Calculated properties

* amorphous In-Ga-Zn oxide (In:Ga:Zn = 1:3:2), Ga atom (bonded to 4 O at 1.90 to 1.99 Å), defect-free, quenched sample 6: r2SCAN with semicore states (remark: such values missed their lab check; a learned potential made the glass) ⁷¹Ga quadrupole coupling constant (C_Q) 24.4 MHz